{"compound": "Zr2TaC3", "space_group": "P-3m1", "system": "neutral Zr-on-Ta antisite, 24-atom cell, from the pure elements", "method": "r2SCAN", "formation enthalpy [eV]": -0.61}
{"compound": "Sc3AlN4 (11-20)", "space_group": "R-3m", "system": "slab thickness = 7.8 Å", "method": "SCAN", "electron affinity (EA) [eV]": 2.94}
{"compound": "NaMoO2", "space_group": "R-3m", "system": "(11-20) surface, 7.1 Å film", "method": "r2SCAN", "E_vac − EF [eV]": 2.36}
{"compound": "Si2GeSn", "space_group": "P-4m2", "system": "Ga substituting for Sn, under +2% of biaxial strain in the (001) plane, 1 in 8", "method": "PBEsol", "computed energy separation between the highest filled and lowest empty states [eV]": 0.000}